Computed values

Q: What does r²SCAN+rVV10 give for a slab model of the tetragonal ZrO₂ (101) surface (P42/nmc, free-standing, 5 cation layers) (indexed on a 3.6 × 3.6 × 5.2 Å cell, with 3 H2O taken up on each face per 45 Å² cell) (remark: not checked against measurements)?
A: The bulk-referenced out-of-plane strain between cation planes 1 and 2 (labeled from the surface, two-face average) is 2.4 % and the bulk-referenced out-of-plane strain between cation planes 2 and 3 (labeled from the surface, two-face average) is 0.7 %.

Q: What does r²SCAN+rVV10 give for a free-standing (110) film of 6 cation layers cut from tetragonal (P42/nmc) HfO2 (indexed on a 3.6 × 3.6 × 5.2 Å cell, with 4 H2O taken up on each face per 26 Å² cell) (remark: not checked against measurements)?
A: The bulk-referenced out-of-plane strain between cation planes 1 and 2 (labeled from the surface, two-face average) is 0.0 %, the bulk-referenced out-of-plane strain between cation planes 2 and 3 (labeled from the surface, two-face average) is -0.3 % and the bulk-referenced out-of-plane strain between cation planes 3 and 4 (labeled from the surface, two-face average) is 0.1 %.

Task: estimate the r²SCAN+rVV10 result for a free-standing (001) slab of monoclinic (P21/c) Hf₀.₅Zr₀.₅O₂ with 6 cation layers (Hf and Zr in alternate planes, with 1 × (3 O replaced by 2 N) on each face per 27 Å² cell) (remark: not checked against measurements).
Answer: bulk-referenced out-of-plane strain between cation planes 1 and 2 (labeled from the higher-vacuum-level side) -3.5 %, bulk-referenced out-of-plane strain between cation planes 2 and 3 (labeled from the higher-vacuum-level side) 0.5 %, bulk-referenced out-of-plane strain between cation planes 3 and 4 (labeled from the higher-vacuum-level side) 1.0 %, bulk-referenced out-of-plane strain between cation planes 4 and 5 (labeled from the higher-vacuum-level side) 0.5 % and bulk-referenced out-of-plane strain between cation planes 5 and 6 (labeled from the higher-vacuum-level side) -6.9 %